InGaZnO4 (amorphous, low density, 5.24 g/cm³), O atom (bonded to 2 In and 1 Ga; 2.79 Å from the defect) at an O vacancy holding one H (charge -1; as H on metal; the missing O was bonded to 2 Ga and 1 Zn; nearest metals Zn at 1.5 Å, Ga at 1.7 Å, Ga at 2.1 Å, In at 3.3 Å and In at 3.8 Å) by LAK on r²SCAN geometries (remark: such values missed their lab check; a learned potential made the glass; metals trap two of the electrons, and in HSE06 such forms are almost never as stable as charge +1) -> electric quadrupole coupling constant C_Q of the O-17 nucleus 3.29 MHz